Calculated properties

Q: What does DFT (r2SCAN) give for tetragonal LiSrGa in I4/mmm?
A: The Ga 4s orbital occupancy per atom is 1.4, the occupied Ga 4s band center relative to the Fermi level is -5.76 eV, the Ga 4p orbital occupancy per atom is 3.2 and the occupied Ga 4p band center relative to the Fermi level is -1.24 eV.

Q: What does r2SCAN+rVV10 give for rhombohedral ZnSn₃Sb₄ in R3m?
A: The real permittivity ε′ at 633 nm is 13 and the dielectric loss factor ε″ at 633 nm wavelength is 8.5.